Simulation summary

formula & system & method & remark & principal ⁷³Ge hyperfine value (smallest in size) [MHz] & principal ⁷³Ge hyperfine value (middle in size) [MHz] & principal ⁷³Ge hyperfine value (largest in size) [MHz] \\
\hline
quartz-type GeO2 & Mg_{Ge} defect, charge +1, spin 3/2, about C2 symmetry, nucleus: Ge with 4 O at 1.72 to 1.82 Å, 1.82 Å from the atom with the most spin, mean of 2 alike & HSE & a lower, rearranged state exists; the ground state is unsure; the isotropic part lacks core polarization & 4.70 & 4.93 & 5.21 \\
alpha-Ge & Cr_{i} defect, at the measured lattice, charge +1, spin 5/2, about Td symmetry, nucleus: Ge with 4 Ge at 2.45 Å, 6.19 Å from the atom with the most spin, mean of 12 alike & HSE & the isotropic part lacks core polarization & -0.48 & -0.48 & -0.55 \\